bare Ru(0001), surface Ru atom (bonded to 9 Ru, and to F of the adsorbate; level with the adsorbate-free surface's top heavy atom; one of 8 alike) beside the adsorbed product of the step WF5* → WF4* + F* (earlier: WF6 dissociates at its bond to F), coverage 0.99 per nm² | RPBE ΔSCF on r²SCAN+rVV10 geometries (remark: its lab check passed, but had no case like this; the product may have lower forms) | Ru 3d5/2 core-level binding energy relative to EF (calibrated against one experimental peak) 279.75 eV | ΔEB(Ru 3d5/2) relative to the substrate line -0.25 eV
bare, unpassivated (110) RuAl, surface Ru atom (bonded to 6 Al and 4 Ru, and to O of the adsorbate; level with the adsorbate-free surface's top heavy atom) beside intact adsorbed EtCOOH, coverage 1.00 per nm² | r²SCAN ΔSCF on r²SCAN+rVV10 geometries (remark: its lab check passed, but had no case like this; its calibration, in a metal, may not carry over) | Ru 3d5/2 core-level binding energy relative to EF (calibrated against one experimental peak) 278.67 eV